First-principles data

crystal & symmetry & system & method & remark & result \\
\hline
Nb2VMo & F-43m & Zr substituting for V, 1 in 8 & MACE-MPA-0 (machine-learned potential) & - & ΔE_sub 0.4 eV \\
Rb2CuF5 & #123 & - & LDA+U & - & maximum site-projected spin moment 1.024 μB \\
Co2ZnSi & #225 & - & MACE-MPA-0 (machine-learned potential) & - & lowest zone-centre optic mode frequency (negative when imaginary) 221.2 1/cm \\
Nb6PdGa & #200 & - & HSEsol & - & density of states within about 0.4 eV of the Fermi energy 1.046 states/eV per atom \\
Zr6S3Se8Cl & - & sheet, pair in the close arrangement & DFT-PBEsol & doubtful & pairwise interaction energy ΔE_int (positive = repulsive) 0.218 eV \\
InFeB2O6 & #148 & aluminum substitutional on indium (Al_{In}), 1/4 substitution & DFT-PBEsol & not the ground state & net magnetic moment of the simulation cell (spin only) 20 μB; maximum site-projected spin moment 3.989 μB \\
In3Ga5Se6S2 & Pm & neutral Se vacancy (site 5 of 6), 32-atom cell, from the pure elements & HSE06+D3(BJ) & doubtful: it includes the strain energy of another functional's geometry & formation energy E_f 2.5 eV \\
KAlSTe & #24 & - & DD-r²SCANH & - & calculated energy gap 4.6 eV \\
SiSSe & Cmmm & Sb substituting for Si, 1 in 8 & r²SCAN+D3(BJ)-ATM & - & net magnetic moment of the simulation cell (spin only) 1 μB; maximum site-projected spin moment 0.178 μB \\
MnAlB & #12 & - & DFT-PBEsol & - & Debye temperature derived from elastic moduli 784.8 K \\
Ir3Cu4Al3 & #10 & (100) surface plane, 5.6 Å slab & DFT-r2SCAN & - & density of states within about 0.2 eV of the Fermi energy 0.469 states/eV per atom \\
MoRu2Ni2 & #107 & - & DFT-PBEsol & - & density of states within about 0.2 eV of the Fermi energy 1.176 states/eV per atom; Voigt–Reuss–Hill shear modulus 121.7 GPa; polycrystalline Young's modulus (Hill) 318.9 GPa; C11 449.0 GPa; C12 174.3 GPa; C13 229.1 GPa \\
TiV2 & #194 & (10-10) surface plane, 4.3 Å slab & PET-OMAD-S (machine-learned potential) & - & specific surface energy 2.1 J m⁻² \\
NbPo2H & #160 & sheet, 1-layer & HSE06+D3 & - & geometric thickness (center to center of the outermost atoms) 3.995 Å; a 3.640 Å \\
Sr2PdAuIn4 & #38 & platinum substitutional on palladium (Pt_{Pd}), 1/4 substitution & DFT-r2SCAN & - & a 7.863 Å; b-axis lattice constant 4.565 Å; lattice parameter c 11.24 Å; doped-site bond distance d_avg, averaged over the 9 nearest neighbours 2.977 Å; change in average atomic volume -0.118 % \\
delta′-NbN & #194 & selenium substitutional on nitrogen (Se_{N}), 1/18 substitution & r²SCAN+D3(BJ) & - & density of states within about 0.4 eV of the Fermi energy 0.201 states/eV per atom \\
InGaAl2P4 & #121 & neutral phosphorus monovacancy (V_{P}), 40-atom cell, chemical potentials of the pure elements & DFT-r2SCAN & - & formation energy E_f 4.0 eV \\
NdRu2P2 & #139 & - & DFT-PBEsol & not the ground state & density of states within about 0.2 eV of the Fermi energy 2.146 states/eV per atom; spin polarisation in the vicinity of the Fermi level 80.63 %; maximum site-projected spin moment 3.040 μB \\
La2AgCu4Ge3 & P-4m2 & neutral Ge-on-Cu antisite (site 2 of 3), 30-atom cell & DFT-PBEsol & - & density of states within about 0.4 eV of the Fermi energy 0.429 states/eV per atom \\
Al7PAs6 & #160 & - & r²SCAN+rVV10 & - & calculated widest gap in the density of states around EF 1.698 eV; calculated electronic gap between occupied and empty levels 1.698 eV \\
CaGa4O7 & #15 & - & optB88-vdW & doubtful: it includes the strain energy of another functional's geometry & formation energy -2.3 eV per atom \\
rock-salt SrPo & - & (110) surface plane, 11.9 Å slab & HSEsol & - & calculated minimum vertical band gap 1.554 eV \\
Pb6S2SeTe3 & #12 & - & DFT (LDA) & - & calculated energy gap 0.5 eV \\
PtNi2CuAl2 & #99 & (110) surface plane, 4.1 Å slab & DFT-r2SCAN & - & average nearest-neighbor distance ⟨dNN⟩ 2.427 Å; separation of the film's two opposite outermost atomic planes 2.383 Å; minimum atomic pair distance r_min 2.372 Å \\
WMo2AlN4 & #156 & neutral interstitial hydrogen (H_{i}), 32-atom cell, chemical potentials of the pure elements & PET-OMAD-S (machine-learned potential) & - & formation energy E_f -0.4 eV \\
NiAs-type TiSe & - & - & SOGGA11 & - & density of states within about 0.4 eV of the Fermi energy 0.738 states/eV per atom \\
ordered HfSi0.75Ge0.25 & #221 & - & DFT-r2SCAN & - & formation energy -0.6 eV per atom \\
TaNbMoP3 & #8 & (010) surface plane, 8.2 Å slab & DFT-PBEsol & - & density of states within about 0.2 eV of the Fermi energy 0.718 states/eV per atom \\
coloradoite (HgTe) & - & antimony substitutional on mercury (Sb_{Hg}), 25% Sb-doped & DFT (LDA) & doubtful & absorption index k at 589 nm 1.912; real refractive index (193 nm) 1.167 \\
Sr5RhAg2 & #2 & - & DFT-HSE06 & - & density of states within about 0.4 eV of the Fermi energy 0.531 states/eV per atom \\
stannite Cu2HgGeTe4 & I-42m & (100) surface, 15.3 Å film & r²SCAN+rVV10 & - & CBM depth below vacuum 4.7 eV \\
Ba2In5AlGa2 & P-4m2 & - & PET-OMAD-S (machine-learned potential) & - & C11 56.93 GPa; C12 33.41 GPa; C13 33.36 GPa; C33 69.14 GPa; C44 -9.90 GPa; maximum zone-centre vibrational frequency of the computational cell 205.9 1/cm \\